DFT results

We ran scalar-relativistic MP2 on the K + Pt system (two neutral atoms in free space) (lowest electronic state found, classical scattering, repulsive part of the potential, vs. center-of-mass energy) (remark: not checked against measurements) and found that its transport cross section at 100 eV is 4.20 Å², its transport cross section at 300 eV is 2.68 Å², its transport cross section at 1000 eV is 1.50 Å² and its transport cross section at 3000 eV is 0.782 Å².

When HfCl4 adsorbed on a full inhibitor layer of butanal (bound by butanal → C4H7O* + ½ H2; 5.9 per nm²) on clean Mo(110) (lateral cell area: 1.54 nm²) is calculated with rev-vdW-DF2//r2SCAN+rVV10 (remark: not checked against measurements), the adsorption energy of the intact molecule, negative when bound is -0.42 eV.

When a Ga atom (bonded to 4 O; 3.19 Å from the defect) at an O vacancy holding one H (charge +1; as H on metal; the missing O was bonded to 1 In, 1 Ga and 1 Zn; nearest metals Ga at 2.0 Å, In at 2.3 Å, Zn at 2.5 Å, Ga at 2.8 Å and Ga at 3.2 Å) in amorphous InGaZnO₄ is calculated with HSE06 on r2SCAN geometries (remark: such values missed their lab check; a learned potential made the glass), the quadrupole interaction constant C_Q of the ⁷¹Ga nucleus is -20.3 MHz.

We ran r2SCAN-D4//ωB97X-D3(BJ) on the gas-phase dissociative electron attachment e⁻ + FeMe → Fe + CH3⁻ (remark: not checked against measurements) and found that its thermochemical onset at 0 K is 2.24 eV.

We ran DD-RSH-CAM on Al_Sb in rhombohedral Sb₂Te₃ and found that its distance between Al and its nearest neighbor Te in the 0 charge state is 2.79 Å and its Al dopant offset from the lattice site at q = 0 is 0.20 Å.

When a (101) superlattice of rutile TiO2 and SiO2 (2 and 2 cation planes in turn, stress-free, space group P21/c, the ideal rutile cell's axes) is calculated with r2SCAN+rVV10 (remark: this method missed its lab check; undoped rutile TiO2 comes out much too soft), the soft-mode frequency along the a axis is 158 1/cm, the soft-mode frequency along the b axis is 178 1/cm, the soft-mode wavenumber along c is 286 1/cm, the ratio of the soft-mode dielectric strength to the ionic permittivity along a is 0.17, the relative contribution of the soft mode to the lattice dielectric constant along b is 0.15 and the fraction of the c-axis ionic permittivity due to the soft mode is 0.12.

We ran HSE06 on r2SCAN geometries on the I2 stacking fault on (0001) in GaN (P6₃mc, no. 186) (3% tensile strain normal to the plane, including the work done against the constant normal stress) and found that its electron potential-energy step across the fault, towards the cation face is -0.144 eV.

We ran transition-state theory on r2SCAN+rVV10 on the reaction [S]* + Hf(OiPr)4 → OiPr* + [S]Hf(OiPr)3* (Hf(OiPr)4 = tetraisopropoxohafnium) at a full inhibitor layer of butanethiol (bound by BuSH → C4H9* + S* + ½ H2; 2.7 per nm²) on clean W(110) (A = 1.48 nm², P = 10 Pa) (remark: not checked against measurements; an unconfirmed saddle; the product can fall back, so it assumes a further step that takes 1 s; with estimated vibrations) and found that its log10 of the site-normalized net reaction rate in s⁻¹ at 150 °C, with competing channels neglected is -19.2, its log10 of the site-normalized net reaction rate in s⁻¹ at 250 °C, with competing channels neglected is -19.2 and its log10 of the site-normalized net reaction rate in s⁻¹ at 350 °C, with competing channels neglected is -19.1.

We ran rev-vdW-DF2//r2SCAN+rVV10 on the reaction Zn(C2H5)* + F* + Zn(C2H5)2(g) → Zn(C2H5)2* + ZnF(C2H5)(g) at a top Zn atom (originally bonded to 5 F) on ZnF2(110) (1.65 nm² cell) (remark: not checked against measurements; a state may be metastable) and found that its energy of reaction for ligand uptake is 1.29 eV.

We ran ωB97M-V/SMD//B3LYP-D4 with no outer waters on the aqueous [Ga(C₂H₃N₃)₂(H₂O)₄]³⁺ ion (octahedral, singlet, ligand bound by 2 ring N, protonated at ring N ×2; ligand, in any protonation state: 1,2,4-triazole) and found that its Ga IAO atomic charge is 1.32 e, its mean intrinsic atomic orbital charge per 1,2,4-triazole ligand is 0.39 e, its mean net charge per inner-sphere water molecule in the intrinsic atomic orbital basis is 0.23 e and its maximum hydrogen IAO charge is 0.453 e.

When the reaction SiH4(g) → SiH3* + H* (dissociative adsorption) at the two atoms of one dimer (bare Si and bare Si) on clean Si(001)-2×1, with one P atom in the nearest like top site that isn't bonded to the site (2.36 nm² cell) is calculated with rev-vdW-DF2//r2SCAN+rVV10 (remark: not checked against measurements), the adsorption energy prior to reaction, negative for binding is -0.31 eV and the ΔE_rxn from the separated reactants to the product is -2.09 eV.

We ran RPBE on S on the Si site at the (114)[11̄0] symmetric tilt grain boundary in C11b MoSi₂ (one solute per 0.81 nm² of boundary area) (remark: not checked against measurements; the fracture surfaces are metastable) and found that its Rice-Wang embrittlement energy per solute atom, signed negative for embrittlers and positive for cohesion enhancers, solute at its lowest-energy site on either fracture surface is -1.81 eV.

When H trapped at a vacancy of Ta in TaN (P6̄2m, no. 189) (most stable of the nonequivalent Ta vacancy sites, H with 3 Ta and 6 N neighbors) is calculated with r2SCAN, the lowest of the three local vibrational mode energies of H (host atoms fixed) is 138 meV, the second-lowest of the three local vibrational mode energies of H (host atoms fixed) is 159 meV and the ħω_max of the three H modes (fixed host) is 175 meV.

We ran RPBE//rev-vdW-DF2 on adsorbed CHCHCCH on Ni–Si-terminated NiSi(010) (lattice constants ordered b < a < c) (remark: the same calculation in rev-vdW-DF2 missed its lab check) and found that its reaction energy of formation from gaseous CH₄ and gaseous H₂ is 5.22 eV.

When V-doped t-HfO₂ (P42/nmc) with 12.5% of cation sites substituted and 3.12% of cation sites vacant for charge compensation (cell and ions relaxed to zero stress, single Hf₂₇V₄O₆₄ SQS cell) is calculated with r2SCAN+rVV10 (remark: the tetragonal cell is distorted, and is tetragonal only on average), the average Bader charge per V atom is 2.33 e, the average Bader charge per Hf atom is 2.73 e and the average Bader charge per O atom is -1.30 e.

We ran rev-vdW-DF2 on Al(CH₃)₂Cl* on γ-TiAl(110) with Al termination and found that its shortest bond from adsorbate Al to surface Al is 2.64 Å, its minimum bond length from adsorbed-species aluminum to surface titanium is 2.79 Å, its minimum bond length from adsorbed-species carbon to surface aluminum is 2.14 Å, its minimum bond length from adsorbed-species chlorine to surface aluminum is 2.36 Å, its maximum Al–C bond distance in the adsorbate is 2.30 Å and its aluminum–chlorine bond length in the adsorbate is 2.41 Å.

When an O vacancy with added 2 H near the interface of amorphous Al2O3 on β-Ga2O3(-201) (1.1 Å into the β-Ga2O3 from interface 1) is calculated with HISS (remark: one site in one model; a metastable level in HSE06; the passivant doesn't stay bonded at the defect; includes a wider rearrangement of the stack; the same calculation in HSE06 missed its lab check), the (+4/+3) charge transition level above the VBM of β-Ga₂O₃ is 3.45 eV and the (+3/+2) charge transition level above the VBM of β-Ga₂O₃ is 3.06 eV.

We ran r2SCAN on an O vacancy plus added H and F near the interface between amorphous HfO₂ and the amorphous In₂O₃ beneath it (z = 0.6 Å into amorphous In₂O₃, with z = 0 at interface 1) (remark: one site in one model; its depth differs with its charge; this method missed its lab check) and found that its equilibrium O-H bond length, charge state +2 is 0.996 Å, its oxygen–hydrogen harmonic stretching wavenumber, charge state +2 is 3060 1/cm, its anharmonic O–H stretch-mode frequency at charge state +2 is 2646 1/cm, its harmonic O-D bond-stretching wavenumber, charge state q = +2 is 2227 1/cm and its anharmonic ν(O-D), q = +2 is 2015 1/cm.

When the homogeneous gas reaction in which IrH(CO)₃ oxidatively adds HCl to afford IrH₂Cl(CO)₃ is calculated with ωB97X-D3(BJ), the Hirshfeld partial charge on the Ir atom of the first reactant is -0.10 e, the d(Cl–H) of the reacting bond in the second reactant is 1.28 Å, the MBO(Cl–H) for the reacting bond in the second reactant is 0.99 and the Hirshfeld charge on Cl in the second reactant is -0.13 e.

We ran r2SCAN+rVV10 on rescaled rev-vdW-DF2 geometries on B substituting for one Rh atom 2.2 Å beneath the stepped Rh(211) surface (B does not stay on-site when relaxed) (remark: the same calculation in rev-vdW-DF2 missed its lab check on pure metals; the slab may have a lower magnetic state) and found that its ΔE for host + BH₃(g) → host with B in place of one Rh + 3/2 H₂(g) + Rh(s) is -0.74 eV and its E_seg (vs. equivalent site 4.5 Å deep, negative when this site is preferred) is -0.91 eV.

We ran LDA on AlN (wurtzite), Mg content 16.7% and Zr content 16.7% of cation sites (cell and ions relaxed to zero stress, one Al₃₂Mg₈Zr₈N₄₈ SQS cell, single ferroelectric domain) (remark: not checked against measurements) and found that its second-order elastic constant C11 is 300 GPa, its second-order elastic constant C12 is 145 GPa, its second-order elastic constant C13 is 127 GPa, its second-order elastic constant C33 is 216 GPa and its second-order elastic constant C44 is 94 GPa.

When the Hᵢ-N_O associate in bixbyite In₂O₃ (Ia3̄, no. 206) (charge +1, spin 1/2, about C1 symmetry, nucleus: In with 5 O at 2.14 to 2.32 Å and 1 N at 2.15 Å, 2.15 Å from the atom with the most spin) is calculated with PBEsol on HSE06 geometries (remark: this charge is never the stable one), the spin-up minus spin-down electron count in the atom's Voronoi cell is -0.005 electrons.

When Ge-Sn bond oxidation in an aqueous medium with H₂O₂ as the oxidizing agent (GeSn represented by a Ge(OH)₃-SnH₃ cluster) (reactants plus 3 explicit H2O, etchant conc. 1 M, multistep oxidative route) is calculated with ωB97M-V/SMD//B3LYP-D4 (remark: this method missed its lab check; probably too high, as this functional overestimates saddles with a long O-O bond), the ΔE‡_elec(gas) contribution to ΔG‡ (25 °C) is -35.6 kJ/mol, the implicit-solvent correction to the activation free energy at 25 °C is 107.6 kJ/mol, the ΔZPVE term in ΔG‡ (25 °C) is 0.3 kJ/mol, the thermal enthalpy part of the Gibbs energy barrier at 25 °C is -3.0 kJ/mol and the ΔG‡ − ΔH‡ at 25 °C (entropic term, −TΔS‡) is 59.9 kJ/mol.

We ran a collision-limit estimate on r2SCAN-D4//PBE0-D3(BJ) on the gas-phase reaction Zn(hfac)2 → Zn(hfac) + hfac (hfac: hexafluoroacetylacetonato) (remark: not checked against measurements) and found that its upper limit of log10 k∞ (k∞ in s⁻¹) at 200 °C is -25.7, its upper limit of log10 k∞ (k∞ in s⁻¹) at 300 °C is -17.4 and its upper limit of log10 k∞ (k∞ in s⁻¹) at 400 °C is -11.5.